First-principles data

MgHfPt2Bi2 [I-42d]
functional: r²SCAN
ΔEf: -0.72 eV/atom